Simulation summary

LDA gives romarchite (stannous oxide) (-1.5% biaxial strain in the (001) plane) (remark: doubtful: it includes the strain energy of another functional's geometry) an energy relative to the unstrained structure of -7.269 meV per atom.
PBEsol predicts that hafnium niobium silicide (HfNb₃Si₄) in Pmmm, No. 47 has a cell volume per atom of 15.8 Å³/atom.
PBE gives Zn₂SSe in P3m1, No. 156 a theoretical bandgap energy of 1.58 eV.
LDA predicts that magnesium platinum oxide (Mg₂PtO₄) in Imma, No. 74 (-2.25% uniaxial strain along [001]) has a cell volume per atom of 10.7 Å³/atom.
PBEsol predicts that magnesium cobalt fluoride (Mg₃CoF₈) in Cmmm, No. 65 (+1% biaxial strain in the (100) plane) has a largest on-site spin moment of 2.686 μB, an energy relative to the unstrained structure of 1.283 meV per atom and an average in-plane stress (σxx + σyy)/2 (tensile > 0) of 2.458 GPa.
vdW-DF2 predicts that the Al-Nb-Ru compound AlNbRu₆ in P4/mmm, No. 123 (+3.6% biaxial strain in the (001) plane) has a theoretical bandgap energy of 0.00 eV.
PBE gives the Ta-Mo compound TaMo in Cmmm, No. 65 (+2.25% biaxial strain in the (100) plane, other dimensions held) a mean nearest-neighbor separation of 2.805 Å, a min. Mo–1NN distance of 2.805 Å and a maximum distance from Mo to its first-shell neighbors of 2.880 Å.
Stillinger-Weber (force field) predicts that Hg₈S₇Se in P3m1, No. 156 has a softest optical mode frequency at q = 0 (negative if unstable) of 19.65 1/cm.